Calculated properties

Q: What does r2SCAN meta-GGA give for nitrogen at the oxygen position in caesium superoxide [I4/mmm, No. 139] (biaxial ε∥ = -2% on (001), doping level 1/16)?
A: The mean density of states in a window of roughly ±0.4 eV centred on EF is 1.295 states/eV per atom.

Q: What does LAK give for HfAl [P4/mmm]?
A: The mean density of states in a window of roughly ±0.4 eV centred on EF is 0.627 states/eV per atom.

Q: What does BLYP give for IrSn2 [Fm-3m, No. 225]?
A: The mean density of states in a window of roughly ±0.4 eV centred on EF is 0.477 states/eV per atom.

Q: What does rVV10 give for lanthanum at the yttrium position in yttrium monobromide [P-3m1, No. 164] (5.56% La substitution)?
A: The mean density of states in a window of roughly ±0.4 eV centred on EF is 0.977 states/eV per atom.

Task: estimate the DFT (PBE) result for phosphorus at the germanium position in ordered Si0.875Ge0.125 [R3, No. 146] (1 of 4 replaced).
Answer: mean density of states in a window of roughly ±0.4 eV centred on EF 0.184 states/eV per atom

Task: estimate the DFT (PBEsol) result for In2AlAsSb2 [P3m1, No. 156] (remark: doubtful).
Answer: mean density of states in a window of roughly ±0.4 eV centred on EF 0.065 states/eV per atom

Task: estimate the DFT (PBEsol) result for vanadium at the tantalum position (next to 4 Fe and 4 Ta) in Ta3Fe [Fm-3m, No. 225] (1 of 24 replaced).
Answer: mean density of states in a window of roughly ±0.4 eV centred on EF 0.805 states/eV per atom

Q: What does r2SCAN meta-GGA give for LiHg3 [P63/mmc, No. 194] (biaxially strained by +1.2% in the (0001) plane)?
A: The mean density of states in a window of roughly ±0.4 eV centred on EF is 0.285 states/eV per atom.

Task: estimate the DFT (PBE) result for boron at the germanium position (next to 4 Ge) in SnGe2 [P3m1, No. 156] (1 of 16 replaced).
Answer: mean density of states in a window of roughly ±0.4 eV centred on EF 0.130 states/eV per atom

Task: estimate the DFT (PBE) result for TiMoC [P3m1].
Answer: mean density of states in a window of roughly ±0.4 eV centred on EF 0.608 states/eV per atom

Q: What does WC give for rock-salt carborundum [Fm-3m, No. 225] (remark: doubtful)?
A: The mean density of states in a window of roughly ±0.4 eV centred on EF is 0.137 states/eV per atom.

Task: estimate the revPBE result for niobium at the tungsten position (site 1 of 2) in TlW6O18 [P6mm, No. 183] (1 of 6 replaced).
Answer: mean density of states in a window of roughly ±0.4 eV centred on EF 0.000 states/eV per atom

Task: estimate the r2SCAN meta-GGA result for the neutral germanium vacancy (site 4 of 5) in Sn6Ge5Si [P1, No. 1] (calculated in a cell of 24 atoms).
Answer: mean density of states in a window of roughly ±0.4 eV centred on EF 0.182 states/eV per atom

Q: What does MS2 give for germanium at the silicon position (site 1 of 2) in Co4HfZrSi4 [Cmmm, No. 65] (25% Ge substitution)?
A: The mean density of states in a window of roughly ±0.4 eV centred on EF is 0.460 states/eV per atom.

Q: What does rev-vdW-DF2 give for a two-dimensional structure of TiSSe?
A: The mean density of states in a window of roughly ±0.4 eV centred on EF is 0.244 states/eV per atom.

Task: estimate the optB88-vdW result for monoclinic niobium(IV) telluride.
Answer: mean density of states in a window of roughly ±0.4 eV centred on EF 0.440 states/eV per atom

Q: What does RPBE give for the neutral niobium vacancy in NbMoCN [P3m1, No. 156] (calculated in a cell of 36 atoms)?
A: The mean density of states in a window of roughly ±0.4 eV centred on EF is 0.302 states/eV per atom.

Q: What does LAK give for neutral interstitial hydrogen in WSiC2 [P63mc, No. 186] (calculated in a cell of 32 atoms)?
A: The mean density of states in a window of roughly ±0.4 eV centred on EF is 0.343 states/eV per atom.

Task: estimate the rev-vdW-DF2 result for antimony at the silicon position (site 1 of 4) in TiTaSi4 [C2, No. 5] (1 of 20 replaced).
Answer: mean density of states in a window of roughly ±0.4 eV centred on EF 0.449 states/eV per atom

Task: estimate the DFT (PBEsol) result for Cu3HgC [R-3m, No. 166].
Answer: mean density of states in a window of roughly ±0.4 eV centred on EF 0.307 states/eV per atom

Q: What does revPBE give for antimony at the molybdenum position (site 2 of 2) in molybdenum mononitride [P63/mmc, No. 194] (6.25% Sb substitution)?
A: The mean density of states in a window of roughly ±0.4 eV centred on EF is 0.436 states/eV per atom.

Q: What does r2SCAN meta-GGA give for bismuth at the niobium position (next to 6 N) in TaNb2CN2 [P3m1, No. 156] (1 of 8 replaced)?
A: The mean density of states in a window of roughly ±0.4 eV centred on EF is 0.384 states/eV per atom.

Task: estimate the DFT (PBE) result for ordered Sn0.1Ge0.7Si0.2 [R3m, No. 160].
Answer: mean density of states in a window of roughly ±0.4 eV centred on EF 0.063 states/eV per atom

Task: estimate the DFT (PBE) result for Au2PdBi [P4/mmm, No. 123].
Answer: mean density of states in a window of roughly ±0.4 eV centred on EF 0.388 states/eV per atom

Task: estimate the optB86b-vdW result for a neutral Ta vacancy (site 2 of 2) in Ta4MnS8 [P63/mmc] (26-atom cell) (remark: doubtful).
Answer: mean density of states in a window of roughly ±0.4 eV centred on EF 0.422 states/eV per atom and electron spin polarization in an energy window around EF 22.31 %

Task: estimate the r2SCAN meta-GGA result for Pt9Ga2Sn [P-3m1, No. 164].
Answer: mean density of states in a window of roughly ±0.4 eV centred on EF 0.461 states/eV per atom

Q: What does WC give for cadmium at the thallium position in NaTlIn2C2 [P-6m2, No. 187] (1 of 4 replaced)?
A: The mean density of states in a window of roughly ±0.4 eV centred on EF is 0.283 states/eV per atom.

Task: estimate the r2SCAN meta-GGA result for MnFePt6 [Fm-3m] (remark: not the ground state).
Answer: mean density of states in a window of roughly ±0.4 eV centred on EF 0.684 states/eV per atom, electron spin polarization in an energy window around EF -3.30 % and max. atomic spin moment ms 4.081 μ_B

Q: What does DFT (PBE) give for hafnium at the tantalum position (6-fold site) in Ta3CN2 [Cm, No. 8] (1 of 18 replaced)?
A: The mean density of states in a window of roughly ±0.4 eV centred on EF is 0.256 states/eV per atom.

Q: What does r²SCAN+rVV10 give for the neutral selenium vacancy (site 2 of 2) in Pt3Se2Te4 [Cm, No. 8] (calculated in a cell of 27 atoms)?
A: The mean density of states in a window of roughly ±0.4 eV centred on EF is 0.306 states/eV per atom.

Task: estimate the DFT (PBEsol) result for Ti2FeNi3O8 [C2/m].
Answer: mean density of states in a window of roughly ±0.4 eV centred on EF 0.605 states/eV per atom, electron spin polarization in an energy window around EF -63.25 %, max. atomic spin moment ms 2.668 μ_B and mixing energy relative to Fe3Ni3O8 and Ti3Ni3O8 in the R-3m structure 32.79 meV atom⁻¹

Task: estimate the optB88-vdW result for neutral germanium on the rhodium site in LaRhGe3 [Fmm2, No. 42] ((110) biaxial strain ε = +1.2% (indexed on the ordered crystal's axes), 25 atoms per cell).
Answer: mean density of states in a window of roughly ±0.4 eV centred on EF 0.342 states/eV per atom